O/Al(111) at a coverage of 3.6 atoms/nm², recoil ejection of O from the surface, 0.83 nm² slab at 0 K, outermost O with 3 bonds to substrate Al, launched at 9.299 eV along the outward normal, single run
functional: r2SCAN molecular dynamics
force pulling the O atom back toward the surface at 68.94 fs: 0.44 eV/Å